Within r²SCAN on HSE06 geometries, Al on Si's site next to Au on Si's site in diamond cubic Si (Fd-3m) (charge +1, spin 1/2, about Cs symmetry, nucleus: Au with 3 Si at 2.42 to 2.45 Å and 1 Al at 2.56 Å, part of the defect, 2.42 Å from the atom with the most spin) (remark: transition-metal guests' couplings missed their lab check) is found to have an isotropic hyperfine parameter a for ¹⁹⁷Au of -41.1 MHz and a dipolar part T of the ¹⁹⁷Au hyperfine coupling (A∥ = a_iso + 2T) of 14.2 MHz.